Simulation summary

[r2SCAN+rVV10] (001)-oriented magnesium metavanadate surface in C2/c, slab thickness = 5.4 Å: EA = 4.6 eV
[DFT-HSE06] (100)-oriented Ba₂Ag₂CoO₂Se₂ surface in I4/mmm, slab thickness = 8.1 Å (remark: doubtful: the cells may be in different spin or electronic states, so their differences needn't come from the stated change): EA = 2.8 eV
[DFT (LDA)] (100)-oriented KAuTe₂ surface in P4/mbm, slab thickness = 8.0 Å: EA = 4.6 eV
[DFT-r2SCAN] MgHgTe2 in Pmn21, (100) surface, 4.6 Å film: EA = 3.4 eV
[HSE06@PBE] Li2SnO3 in Cmc21, (100) surface, 15.1 Å film: EA = 3.6 eV
[mTASK] (100)-oriented Al₂BP₃ surface in Imm2, slab thickness = 9.0 Å: EA = 4.1 eV
[DFT-r2SCAN] (110)-oriented SrReF₆ surface in Fm-3m, slab thickness = 9.2 Å: EA = 4.2 eV
[r2SCAN+D4] (11-20)-oriented ordered LiBaP₀.₅Sb₀.₅ surface in P-6m2, slab thickness = 7.0 Å: EA = 2.1 eV
[DFT-r2SCAN] LiPoO2Br in P21/m, (001) surface, 7.2 Å film: EA = 4.0 eV
[DFT-r2SCAN] (11-20)-oriented RaPbTeO₆ surface in P312, slab thickness = 5.5 Å: EA = 5.1 eV
[DFT-PBEsol] GaAl2BP4 in P3m1, (11-20) surface, 5.5 Å film: EA = 4.9 eV
[r2SCAN+D3(BJ)] (10-11)-oriented ilmenite magnesium titanium trioxide surface, slab thickness = 16.7 Å: EA = 2.7 eV